{"compound": "AlN (aluminum nitride)", "system": "nearest-neighbor C_N–Be_Al pair, charge -1, spin 1/2, about C3v symmetry, nucleus: N with 4 Al at 1.88 to 1.93 Å, 3.02 Å from the atom with the most spin, mean of 3 alike", "method": "HSE06 hybrid DFT", "¹⁴N A-tensor eigenvalue of smallest magnitude [MHz]": 4.40, "nitrogen-14 hyperfine interaction tensor eigenvalue with the middle absolute value [MHz]": 4.45, "principal ¹⁴N hyperfine coupling constant of largest magnitude [MHz]": 9.50, "core polarisation term of the ¹⁴N isotropic HFCC [MHz]": -1.50}